{"compound": "(111) surface of germanium with one H atop every top-layer Ge atom", "system": "etch step (*Ge)2GeI2 → the surface without it + GeI2(g) (GeI2 leaving; once the site has reacted with 1 HI), 1.25 nm² cell", "method": "r²SCAN+rVV10", "ΔZPE for the step to the separated products [eV]": -0.06}
{"compound": "hydroxylated (101) surface of α-cristobalite SiO2, 4.9 OH nm⁻², all single silanols", "system": "reaction O-SnMe(NMe2)2* + O3 → O-Sn(NMe2)2(OOOMe)* (oxidant's insertion; following O-H* + SnMe(NMe2)3 → O-SnMe(NMe2)2* + HNMe2; the grafted Sn is bonded to one O of the surface), 1.63 nm² cell", "method": "r²SCAN+rVV10", "ZPE correction to the reaction energy, separated reactants → product [eV]": 0.15}